r2SCAN predicts that interstitial Fe in Ti2AlN (P63/mmc) (remark: not checked against measurements) has a solution energy (against bulk Fe) of 2.18 eV.

r2SCAN gives Reᵢ in Ti₂N (P4₂/mnm) (remark: not checked against measurements; a lower, disordered structure isn't counted) a solution energy (against bulk Re) of 6.02 eV.

r²SCAN+rVV10 on r²SCAN geometries predicts that an extra Mn atom in amorphous HfSiO4 (charge 0, mean over cells' lowest sites) (remark: not checked against measurements; a learned potential made the glass) has a solution energy (against bulk Mn) of 0.79 eV and a solution energy (against a free Mn atom) of -2.66 eV.

optB86b-vdW on r²SCAN geometries gives Fe_{B} in TiB₂ (P6/mmm) (chemical potentials bounded by the elemental phases or spontaneous vacancy formation, competing compounds not considered) (remark: not checked against measurements; may not be converged with the cell's size) a solution energy (Ti-rich, Fe from bulk Fe) of 3.12 eV and a solution energy (B-rich, Fe from bulk Fe) of 4.77 eV.

HSE06 on r²SCAN geometries predicts that an extra Y atom in amorphous fluorosilicate glass (SiOF) with 7% F (charge +1, Fermi level at the gap centre, ⟨lowest-energy site⟩ averaged over the simulation cells) (remark: not checked against measurements; the glass is a bond-switching model) has a solution energy (against a free Y atom) of -5.40 eV.

r2SCAN predicts that Al interstitial in a-La₂Hf₂O₇ (charge +3, Fermi level at the gap centre, ⟨lowest-energy site⟩ averaged over the simulation cells) (remark: not checked against measurements; a learned potential made the glass) has a solution energy (against bulk Al) of -3.54 eV and a solution energy (against a free Al atom) of -7.13 eV.

PBEsol on r²SCAN geometries predicts that Y_{Ta} in Ta (Im3̄m) (remark: not checked against measurements; may not be converged with the cell's size) has a solution energy (against bulk Y) of 1.93 eV.

PBEsol on r²SCAN geometries gives Pt_{Al} in Mo₃Al (Pm3̄n) (chemical potentials bounded by the elemental phases or spontaneous vacancy formation, competing compounds not considered) (remark: not checked against measurements) a solution energy (Mo-rich, Pt from bulk Pt) of -0.36 eV and a solution energy (Al-rich, Pt from bulk Pt) of 0.59 eV.